Calculated properties

## orthorhombic YIrGa2 (Cmcm, no. 63)
r2SCAN results
mean Bader charge (Y): 1.73 e
mean Bader charge (Ir): -1.71 e
mean Bader charge (Ga): -0.01 e

## tetragonal Ba2SrZn3 (P4/mmm, no. 123)
r2SCAN results
mean Bader charge (Ba): 1.03 e
mean Bader charge (Sr): 1.24 e
mean Bader charge (Zn): -1.10 e

## orthorhombic Mn5Si (Cmmm, no. 65)
r2SCAN results
mean Bader charge (Mn): 0.16 e
mean Bader charge (Si): -0.81 e

## C13H20ClN3O2 (P-1)
r²SCAN+rVV10 results
mean Bader charge (C): 0.35 e
mean Bader charge (H): 0.13 e
mean Bader charge (O): -1.19 e
mean Bader charge (N): -1.32 e
mean Bader charge (Cl): -0.77 e

## monoclinic Ag2Cl2F (Cc, no. 9)
r2SCAN results
mean Bader charge (Ag): 0.84 e
mean Bader charge (Cl): -0.47 e
mean Bader charge (F): -0.73 e

## Sc4MgRu (P4/mmm)
r2SCAN results
mean Bader charge (Sc): 0.77 e
mean Bader charge (Mg): -0.73 e
mean Bader charge (Ru): -2.34 e

## orthorhombic gold diantimonide (AuSb2) (Pnnm, no. 58)
r²SCAN+rVV10 results
mean Bader charge (Au): -0.68 e
mean Bader charge (Sb): 0.34 e

## trigonal Zr3IrZn2 (P-3m1, no. 164)
r2SCAN results
mean Bader charge (Zr): 1.38 e
mean Bader charge (Ir): -2.40 e
mean Bader charge (Zn): -0.87 e

## monoclinic Mg4IrIn (C2/c, no. 15)
r2SCAN results
mean Bader charge (Mg): 1.43 e
mean Bader charge (Ir): -3.06 e
mean Bader charge (In): -2.66 e

## (C4H6O2N2)(C2H2O4)·2H2O (P-1)
r²SCAN+rVV10 results
mean Bader charge (C): 1.22 e
mean Bader charge (H): 0.45 e
mean Bader charge (O): -1.25 e
mean Bader charge (N): -1.33 e

## fluorite europous fluoride
r2SCAN results
mean Bader charge (Eu): 1.70 e
mean Bader charge (F): -0.85 e

## monoclinic Co5Si (C2/m, no. 12)
r2SCAN results
mean Bader charge (Co): -0.06 e
mean Bader charge (Si): 0.30 e

## monoclinic CaBiO2Br (P2_1/m, no. 11)
r2SCAN results
mean Bader charge (Ca): 1.59 e
mean Bader charge (Bi): 1.84 e
mean Bader charge (O): -1.32 e
mean Bader charge (Br): -0.80 e

## orthorhombic ZrCrB4 (Cmmm, no. 65)
r2SCAN results
mean Bader charge (Zr): 1.82 e
mean Bader charge (Cr): 0.87 e
mean Bader charge (B): -0.67 e

## hexagonal W2Se3S (P-6m2, no. 187)
r²SCAN+rVV10 results
mean Bader charge (W): 1.24 e
mean Bader charge (Se): -0.58 e
mean Bader charge (S): -0.75 e

## tetragonal LuMn4Al8 (I4/mmm, no. 139)
r2SCAN results
mean Bader charge (Lu): 1.52 e
mean Bader charge (Mn): -1.32 e
mean Bader charge (Al): 0.47 e